- monoclinic O2Zr (P21/c), Cl–Ga defect pair (Cl_O–Ga_Zr), charge -1, spin 1/2, on the O site with 3 Zr at a mean 2.09 Å, about C1 symmetry, nucleus: O with 4 Zr at 2.12 to 2.30 Å, 2.12 Å from the atom with the most spin: HSE06 (remark: this charge is never the stable one) ¹⁷O Fermi contact term 1.22 MHz, anisotropic ¹⁷O hyperfine coupling constant b (A∥ = a + 2b) -6.58 MHz, N↑ − N↓ in the atom's Voronoi cell 0.073 electrons, site-projected net spin of p character (PAW sphere) 0.015 electrons
- oxygen interstitial in low-density a-InGaZnO4 with a density of 5.53 g cm⁻³, at a site where it rests at charge 0 as a peroxide ion, with O bonded to Zn at 2.00 Å, In at 2.16 Å, and O bonded to Zn at 2.06 Å, Zn at 2.11 Å, In at 2.28 Å: HSE06 (remark: a learned potential made the glass; not checked against measurements, and a related check on crystals missed; a single hole may be bound too weakly; one site in one model; includes a lasting rearrangement of the glass) (-1/-2) charge transition level below the CBM 1.34 eV, (-1/-2) charge transition level above the VBM 1.23 eV
- amorphous In-Ga mixed oxide with a molar In-to-Ga ratio of 1:5, H atom (neighbours Ga at 1.82 Å (which has 4 O), Ga at 1.84 Å (2 O); nearest O at 2.50 and 2.68 Å) at an O vacancy holding one H (charge -1; as H on metal; the missing O was bonded to 3 Ga; nearest metals Ga at 1.9 Å, Ga at 2.1 Å, Ga at 2.2 Å, Ga at 3.2 Å and Ga at 3.3 Å): LAK on r²SCAN geometries (remark: such values missed their lab check, which had only other elements; a learned potential made the glass; metals trap two of the electrons, and in HSE06 such forms are almost never as stable as charge +1) electric quadrupole coupling constant C_Q of the ²H nucleus 0.043 MHz, electric field gradient asymmetry parameter 0.44
- monoclinic HfO2, Ti–N defect pair (Ti_Hf–N_i), total magnetic moment 0 μB for q = +1 and 1 μB for q = 0, metastable configuration at q = +1: HISS (remark: one charge is never the lowest (negative U)) generalised configuration coordinate offset ΔQ between the +1 and 0 charge states 2.64 amu^½ Å, largest atomic displacement between the +1 and 0 charge states 0.21 angstrom
- bare Ir(111), N atom (bonded to C and W, and to Ir of the surface) of intact adsorbed W(NtBu)2(NMe2)2, coverage 0.63 per nm²: RPBE ΔSCF on r²SCAN+rVV10 geometries (remark: its lab check passed, but had no case like this) N 1s core-level binding energy relative to EF (calibrated against one experimental peak) 397.51 eV
- cubic O3Y2, Al–N defect pair (Al_Y–N_O), most stable geometry for each charge state: HSE06 (remark: the supercell may bias an open shell's anisotropy; not checked against measurements) (dE_f/dε_∥)_min over orientations, (001) biaxial strain, tension positive, q = +2, EF = E_VBM -9 meV/%, largest (most positive) strain derivative of the formation energy among defect orientations, (001) biaxial tension, charge state +2, Fermi level at the valence band maximum 70 meV/%, rate of change of the formation energy with uniaxial-stress tensile strain along [110], q = +2, Fermi energy at the valence band edge, lowest value over orientations -48 meV/%, formation energy change per unit tensile strain under [110] uniaxial stress, highest value over orientations, q = +2, EF at the valence band maximum 104 meV/%
- α-MoO3 (010), clean surface, ligand transfer O* + SOF2 → O-SOF* + F*, which hands F to a top Mo atom (originally bonded to 6 O), cell area 1.29 nm²: r²SCAN+rVV10 (remark: the slab may be too thin) bond length of the newly formed F–Mo bond in the product state 1.90 angstrom, bond length of the newly formed S–O bond in the product state 1.65 angstrom
- α-cristobalite SiO2(101) surface with 4.9 single silanol groups/nm², reaction O-GaMe2* + AcOH → O-GaMe(OAc)* + CH4 (co-reactant's ligand exchange; following O-H* + GaMe3 → O-GaMe2* + CH4; the grafted Ga is bonded to one O and one OH of the surface), simulation cell of area 1.63 nm²: r²SCAN+rVV10 (remark: includes a rearrangement of the surface) change in zero-point energy upon adsorption, before any reaction 0.02 eV
- wurtzite ZnO (P63mc), N on O's site next to interstitial Li, charge +1, spin 1/2, about Cs symmetry, nucleus: O with 4 Zn at 1.94 to 2.01 Å, 3.24 Å from the atom with the most spin, mean of 2 alike: HSE06 ¹⁷O Fermi contact term -5.37 MHz, anisotropic ¹⁷O hyperfine coupling constant b (A∥ = a + 2b) -5.78 MHz, electric quadrupole interaction constant eQV_zz/h of O-17 -0.68 MHz, asymmetry parameter η 0.16, N↑ − N↓ in the atom's Voronoi cell 0.031 electrons, net s-electron spin within the atom's projector augmented-wave sphere 0.001 electrons
- zinc-blende TeZn, Li interstitial defect: r²SCAN+rVV10 (remark: the guest may have taken a host atom's site; this charge state isn't settled) Q_Bader(Li), q = -1 0.86 e
- an O vacancy near the interface of amorphous HfO2 on amorphous SiO2 (model 2), 1.8 Å into the amorphous HfO2 from interface 1, total charge 0, reaction: among the atoms of the O vacancy + H2, a step that breaks Hf-O, Hf-O, Hf-H, Hf-H, Hf-O and Hf-O and forms Hf-H, Hf-H, Hf-O and Hf-H: r²SCAN+rVV10 (remark: one path at one site in one model; not checked against measurements) formation energy of the initial state from the neutral site and gas-phase H2 -1.14 eV, ΔEFS vs. neutral site + H2(g) -1.88 eV
- gaseous Mg(NCO)2, name: bis(isocyanato)magnesium: binary-encounter-Bethe (BEB) theory on G0W0 levels//ωB97X-D3(BJ) (remark: this method missed its lab check) peak electron-impact TICS 11.7 Å²
- Al at the Σ = 9 (114)[1-10] symmetric tilt grain boundary in fcc Rh, 0.82 solute atoms/nm²: RPBE (remark: the same calculation in r2SCAN missed its lab check) most negative segregation energy among the sites, from the most stable site in bulk Rh (negative = attractive) -0.16 eV
- inward diffusion of O at the Mo/Si-terminated tetragonal MoSi2(110) surface, 5.6 oxygen adatoms per square nanometer (3 per cell), all left on the surface but the most weakly bound, which moves from its best surface site to its best buried site no deeper than 2.15 Å: BEEF-vdW + harmonic transition-state theory on rescaled rev-vdW-DF2 geometries and vibrations (remark: not checked against measurements; the saddle leads to a state with another adatom moved) log₁₀(k/s⁻¹) at 200 °C -7.6, log₁₀(k/s⁻¹) at 300 °C -4.0, log₁₀(k/s⁻¹) at 400 °C -1.4
- conversion of H2O and Si(OH)3(OGeF3) to Si(OH)4 and GeF3(OH) in an aqueous medium, 1 M in pure H2O, no dissociation, no explicit solvent waters: LC-ωPBE-D3(BJ)/SMD//B3LYP-D4 (remark: checked against only a few measurements) Gibbs free energy of reaction at 25 °C -8.7 kJ mol⁻¹
- (01-12) surface of α-AlF3 at its hexacoordinate site, reaction Al(en)* + 3 F* → Al vacancy + AlF3(en)(g) (en = ethylenediamine) at a top Al atom (originally bonded to 6 F), cell area 1.92 nm²: HSE06-D3(BJ)//r²SCAN+rVV10 (remark: not checked against measurements) desorption energy (E_des) of the etch product 7.00 eV